Computed values

Crystal, Space group, System, Functional, Result
Ni2Pt7, "P-31m, No. 162", under biaxial strain of +0.8% in the (11-20) plane, PBEsol+DMFT, largest lasting moment of a d shell in the paramagnet 0.570 μB; largest instantaneous moment of a d shell 1.067 μB; mass enhancement of the quasiparticles 1.557
Al3In4N7, "R3m, No. 160", -, SOGGA11, mean electron mass 0.12 electron masses
ZnWTi2, "Fm-3m, No. 225", -, PET-OMat-S (machine-learned potential), elastic constant C44 47.42 GPa; Poisson's ratio (Hill average) 0.373; longitudinal speed of sound in a polycrystal 4.641 km/s; transverse speed of sound in a polycrystal 2.090 km/s; elastic Debye temperature 279.7 K
Co4Y4Si3Ge, "I4mm, No. 107", -, DFT-PBEsol, longitudinal speed of sound in a polycrystal 5.458 km/s; transverse speed of sound in a polycrystal 3.100 km/s; elastic Debye temperature 399.1 K